First-principles data

formula	symmetry	functional	result
Na₃Ca₂EuBiSb₂	Amm2	r2SCAN+rVV10	unsigned on-site spin magnetic moment (Eu, w/ SOC) 6.93 Bohr magnetons; total ms (with SOC) 6.98 μB per formula unit
Ba3Bi2RuO9	P-3c1	r2SCAN meta-GGA	unsigned on-site spin magnetic moment (Ru, w/ SOC) 1.63 Bohr magnetons